{"formula": "BaBi2ZrO6", "sg": "No. 148", "xc": "HSE", "calculated energy band gap [eV]": 3.88}
{"formula": "Heusler MnCo2Si", "sg": "Fm-3m", "case": "+4.5% biaxial strain in the (110) plane", "xc": "GGA-PBEsol", "minimum optical phonon frequency ω_min at the Γ point (imaginary modes negative) [cm⁻¹]": 225.0}